Computed values

## ZnMnO$_2$ [I$\bar{4}$2d]
r2SCAN+U results
max. phonon frequency: 546 cm⁻¹
highest zone-centre LO frequency: 541 cm⁻¹
⟨ω$_{ph}$⟩: 308 cm⁻¹
Debye temperature from the mean phonon frequency: 590 K
widest gap in the phonon density of states: 120 cm⁻¹
E$_{ZPE}$: 57.2 meV per atom

## BaAl$_2$SiS$_6$ [P1]
DFT (r2SCAN) results
max. phonon frequency: 566 cm⁻¹
highest zone-centre LO frequency: 566 cm⁻¹
⟨ω$_{ph}$⟩: 264 cm⁻¹
Debye temperature from the mean phonon frequency: 507 K
widest gap in the phonon density of states: 64 cm⁻¹
E$_{ZPE}$: 49.1 meV per atom

## monoclinic SiP$_2$O$_7$ [P2$_1$/c]
DFT (r2SCAN) results
max. phonon frequency: 1324 cm⁻¹
highest zone-centre LO frequency: 1318 cm⁻¹
⟨ω$_{ph}$⟩: 588 cm⁻¹
Debye temperature from the mean phonon frequency: 1129 K
widest gap in the phonon density of states: 205 cm⁻¹
E$_{ZPE}$: 109.4 meV per atom

## SnICl [Pnma]
r2SCAN+rVV10 results
max. phonon frequency: 248 cm⁻¹
highest zone-centre LO frequency: 248 cm⁻¹
⟨ω$_{ph}$⟩: 100 cm⁻¹
Debye temperature from the mean phonon frequency: 192 K
widest gap in the phonon density of states: 36 cm⁻¹
E$_{ZPE}$: 18.6 meV per atom

## Cu(HSeO3)2 [P21/c]
r2SCAN+rVV10 results
max. phonon frequency: 3096 cm⁻¹
highest zone-centre LO frequency: 3096 cm⁻¹
⟨ω$_{ph}$⟩: 590 cm⁻¹
Debye temperature from the mean phonon frequency: 1132 K
widest gap in the phonon density of states: 1713 cm⁻¹
E$_{ZPE}$: 109.8 meV per atom

## Bi$_3$Cu$_2$Sb$_3$O$_{14}$ [R$\bar{3}$m]
DFT (r2SCAN) results
remark: has imaginary modes; may be too low, without LO-TO splitting
max. phonon frequency: 790 cm⁻¹

## elpasolite Cs$_2$NaSmCl$_6$
r2SCAN+rVV10 results
remark: has imaginary modes
max. phonon frequency: 303 cm⁻¹
highest zone-centre LO frequency: 298 cm⁻¹

## BaSrPdF$_6$ [Aea2]
DFT (r2SCAN) results
max. phonon frequency: 566 cm⁻¹
highest zone-centre LO frequency: 566 cm⁻¹
⟨ω$_{ph}$⟩: 222 cm⁻¹
Debye temperature from the mean phonon frequency: 427 K
widest gap in the phonon density of states: 75 cm⁻¹
E$_{ZPE}$: 41.3 meV per atom